First-principles data

bare Si0.5Ge0.5(100)-p(2×2) with asymmetric dimers, recoil ejection of Si from the surface, kick along the outward normal to the Si atom, which has 3 Si-Ge and 1 Si-Si bonds to the surface and lies 1.55 Å below the highest atom, 1.22 nm² cell at 0 K
functional: r²SCAN molecular dynamics
remark: not checked against measurements
estimated kinetic energy remaining in the outward motion of Si once free of the surface, given a recoil of 9.686 eV: 0.38 eV
estimated kinetic energy remaining in the outward motion of Si once free of the surface, given a recoil of 10.7 eV: 1.63 eV